Computed values

crystal	system	theory	remark	result
methylated amorphous SiO2 with 2.8 Si-CH3/nm² and 1.4 OH/nm² (model of SiOCH)	reaction C6H15Si* + H2 → C6H16Si + H* at a full inhibitor layer of butyl(dimethylamino)dimethylsilane (bound by SiMe2(nBu)(NMe2) + H* → SiC6H15* + C2H7N; 0.7 per nm²), 1.45 nm² cell	HSE06-D3(BJ)//r2SCAN+rVV10	r2SCAN+rVV10 missed its lab check on layers' densities and losses; one patch of a glass that a learned potential made; the slab may have a lower form	reaction barrier from the adsorbed state 2.60 eV; transition-state energy relative to the separated reactants 2.55 eV; reaction energy with the products still adsorbed, referenced to the separated reactants 1.01 eV; reaction energy from the separated reactants to the separated products 1.71 eV; E_des of the gaseous product 0.70 eV
otherwise hydrogen-terminated Si(001) 2x1 surface with rebonded SB-type steps	reaction NH3(g) → NH2* + H* (dissociative adsorption) at the two atoms of the upper terrace's last dimer (bare Si and bare Si), 4.73 nm² cell	r2SCAN+rVV10	this method missed its lab check on barriers	energy barrier measured from the adsorbed state 0.72 eV; transition-state energy relative to the separated reactants -0.52 eV; reverse barrier 1.80 eV